Task: estimate the RPA@r²SCAN result for tetragonal LaFeMoC$_{2}$ (lanthanum iron molybdenum carbide) [I-4m2].
Answer: mixing enthalpy with respect to I4/mmm LaFe$_{2}$C$_{2}$ and I4/mmm LaMo$_{2}$C$_{2}$ 24.60 meV/atom